Computed values

| formula | symmetry | system | theory | paramagnet's gap by DMFT [eV] | paramagnet's largest lasting local moment along one axis by DMFT [μB] | largest instantaneous local moment along one axis by DMFT [μB] |
|---|---|---|---|---|---|---|
| LaCoMnO6 | P312 | double counting: following, kelvin: 600 | PBEsol+DMFT at 600 K, paramagnetic | 0.5 | 2.8 | 3.07 |